* F2MnSr2Te2 [P-4m2], Mn-site Cr (Cr_{Mn}), 1 in 4: PBEsol+DMFT largest lasting moment of a d shell in the paramagnet 4.780 μB, largest instantaneous moment of a d shell 4.805 μB
* KTlSe2 [I4/mcm], (101) surface, 13.2 Å film: WC ionization energy 4.9 eV
* Bi2InSbTe6, thin (010)-oriented layer, about 10 Å thick (on the ordered crystal's own axes): PBEsol lattice constant a 4.422 Å, lattice constant b 22.46 Å, mean distance to the nearest neighbour 3.030 Å, height between the outermost atoms 6.258 Å
* hexagonal Gd2O3, Gd-site Mo (Mo_{Gd}), 1 in 12: RS-DDH calculated gap between filled and empty levels 3.750 eV, net spin moment of the cell 80 μB, largest spin moment on one atom 6.920 μB
* MgPbSSe [P-6m2]: LDA calculated band gap 0.8 eV
* GaGeSb (11-20) [R-3m], 8.4 Å film: PBEsol surface energy 0.7 J/m2
* Sc3SiSnZn4 [P-6]: r2SCAN calculated band gap 0.0 eV
* Ge2O7Sb2 [C2/m]: r2SCAN volume 13 Å³/atom
* Ca3Ni7Zn2 [C2/m]: PBEsol density of states within about 0.4 eV of the Fermi level 0.761 states/eV per atom
* Ti4Fe [I4/m], (110) surface, 15.0 Å film: LDA (remark: doubtful: it includes the strain energy of another functional's geometry) surface energy 2.0 J/m2
* C2Mg (100) [P42/mnm], 11.8 Å film: r2SCAN ionization energy 6.5 eV
* La2O7Zr2 [Fd-3m]: HSE06 calculated widest gap near the Fermi level 5.662 eV, calculated gap between filled and empty levels 5.662 eV
* CsKSe5 [Cm]: HSE06 calculated widest gap near the Fermi level 1.536 eV, calculated gap between filled and empty levels 1.536 eV
* BaCu2Si (10-10) [P63/mmc], 10.7 Å film: MGGAC work function 2.7 eV
* IrSn [Cmcm]: r2SCAN density of states within about 0.4 eV of the Fermi level 0.400 states/eV per atom
* CdSn4Te5 (100) [I4], 9.8 Å film: HSE06 calculated smallest direct gap 0.965 eV
* Pd2SeS3 [Pc], sheet, 1 layer: HISS calculated band gap 2.3 eV
* BaCu2In [R-3m], neutral O in an interstitial position (O_{i}), 32-atom cell, from the pure elements: HSE06 (remark: doubtful: it includes the strain energy of another functional's geometry) defect formation energy -3.6 eV
* Al5Co4Si (010) [C2/m], 7.9 Å film: HSE06 (remark: doubtful: it includes the strain energy of another functional's geometry) surface energy 2.0 J/m2
* Sc3ZrO6 [P21/m]: MACE-MPA-0 (machine-learned potential) shear modulus (Hill average) 81.19 GPa, Young's modulus (Hill average) 211.4 GPa, Poisson's ratio (Hill average) 0.302, longitudinal speed of sound in a polycrystal 7.762 km/s, transverse speed of sound in a polycrystal 4.135 km/s, elastic Debye temperature 613.6 K
* BaGa [P63/mmc]: HSE06 (remark: doubtful) mean Fermi velocity 3.821 10⁵ m/s
* MgMnAu2 [P4/mmm], (110) surface, 9.1 Å film: PBEsol work function 4.3 eV
* Au2CoMn2NNi3 [Fmm2]: PBEsol mean distance from Co to its nearest neighbour 1.878 Å
* AsIn2PS4Se4 [C2]: PET-OMat-S+D3(BJ) (machine-learned potential) volume 26 Å³/atom
* MgPd14V [P4/mmm]: PBEsol density of states within about 0.4 eV of the Fermi level 1.181 states/eV per atom, spin polarisation near the Fermi level 4.64 %, largest spin moment on one atom 0.444 μB
* Cd2HgS6Zn3 [P3m1], neutral Cd-site vacancy (V_{Cd}) (site 1 of 2), 36-atom cell: BEEF-vdW (remark: doubtful: the moment doesn't fit the electron count, so bands are partly filled on this k-mesh) calculated widest gap near the Fermi level 0.853 eV, calculated gap between filled and empty levels 0.000 eV
* CdSn3Te4 (110) [P4/mmm], 6.2 Å film: HSE06 (remark: doubtful) electron affinity 3.9 eV
* GaAl4P4As [Imm2]: PBEsol hole mass (harmonic mean over directions) 0.376 m_e, shear modulus (Hill average) 45.53 GPa, Young's modulus (Hill average) 115.6 GPa, Poisson's ratio (Hill average) 0.269, Vickers hardness (empirical estimate) 6.876 GPa
* Co3Ga, thin (100)-oriented layer, about 7 Å thick: WC work function 4.5 eV
* AgSeY2 (110) [Cmcm], 7.8 Å film: r2SCAN calculated band gap 0.0 eV
* LiSe2V (11-20) [R3m], 13.4 Å film: r2SCAN ionization energy 4.7 eV
* TlGaF6 [R-3], Zn substituting for Ga, 1 in 4: r2SCAN substitution energy 4.4 eV